Simulation summary

Task: estimate the DD-RSH-CAM result for a V_N center in AlGaN2 (Pmc2_1, orthorhombic) (site 2b at 0.5 0.34 0.87) (remark: further charges may be stable).
Answer: (3+/2+) triple donor level above the valence band 1.13 eV, (3+/2+) triple donor level below the conduction band 3.89 eV, (2+/+) double donor level above the valence band 1.16 eV, (2+/+) double donor level below the conduction band 3.87 eV, (+/0) donor level above the valence band 4.29 eV and (+/0) donor level below the conduction band 0.73 eV

Q: What does r2SCAN with HSE06 band edges give for an Al_Ge center in chalcopyrite zinc germanium arsenide?
A: The (0/-) acceptor level above the valence band is 0.01 eV and the (0/-) acceptor level below the conduction band is 1.02 eV.

Q: What does HSE06 give for a N_S center in BeCd3S4 (I-42m, tetragonal)?
A: The (2+/+) double donor level above the valence band is 0.22 eV, the (2+/+) double donor level below the conduction band is 2.48 eV, the (+/-) transition level above the valence band is 1.01 eV and the (+/-) transition level below the conduction band is 1.70 eV.

Q: What does r2SCAN with HSE06 band edges give for a V_O center in O-form phosphorus pentoxide (site 16b at 0.08 0.31 0.02) (remark: further charges may be stable)?
A: The (2+/0) transition level above the valence band is 2.28 eV and the (2+/0) transition level below the conduction band is 5.34 eV.

Q: What does r2SCAN with HSE06 band edges give for an O_i center in SbP5O14 (Pnma, orthorhombic)?
A: The (2+/0) transition level above the valence band is 1.37 eV, the (2+/0) transition level below the conduction band is 4.95 eV, the (0/2-) transition level above the valence band is 1.54 eV and the (0/2-) transition level below the conduction band is 4.79 eV.

Q: What does r2SCAN with HSE06 band edges give for a V_Sc center in wolframite-type scandium tantalate (remark: further charges may be stable)?
A: The (2+/+) double donor level above the valence band is 1.39 eV, the (2+/+) double donor level below the conduction band is 4.41 eV, the (+/3-) transition level above the valence band is 1.49 eV and the (+/3-) transition level below the conduction band is 4.31 eV.

Q: What does HSE06 give for a H_i center in SrSc2Se4O12 (P-1, triclinic)?
A: The (+/-) transition level above the valence band is 3.36 eV and the (+/-) transition level below the conduction band is 2.27 eV.

Task: estimate the r2SCAN with HSE06 band edges result for Ca on Y's site in YF3 (P-3c1) (remark: further charges may be stable).
Answer: (0/-) acceptor level above the valence band 2.07 eV and (0/-) acceptor level below the conduction band 7.95 eV

Q: What does HSE06 give for a V_Zn center in Zn3Te2Se (Cc, monoclinic) (site 4a at 0 0.08 0)?
A: The (2+/-) transition level above the valence band is 0.21 eV, the (2+/-) transition level below the conduction band is 2.01 eV, the (-/2-) double acceptor level above the valence band is 0.22 eV and the (-/2-) double acceptor level below the conduction band is 2.01 eV.

Task: estimate the DD-RSH-CAM result for a F_O center in C19H20O (Cmc2_1, orthorhombic).
Answer: (+/0) donor level above the valence band 1.54 eV, (+/0) donor level below the conduction band 4.43 eV, (0/-) acceptor level above the valence band 5.57 eV and (0/-) acceptor level below the conduction band 0.40 eV

Q: What does r2SCAN with HSE06 band edges give for a V_Na center in Pr4Na5Si4O16F (I-4, tetragonal) (site 2a at 0 0 0) (remark: further charges may be stable; 4f levels left out)?
A: The (0/-) acceptor level above the valence band is 1.29 eV and the (0/-) acceptor level below the conduction band is 4.95 eV.

Q: What does HSE06 give for a V_F center in barium zinc fluoride (Cmc2_1, orthorhombic) (site 4a at 0 0.47 0.36)?
A: The (+/-) transition level above the valence band is 5.22 eV and the (+/-) transition level below the conduction band is 1.92 eV.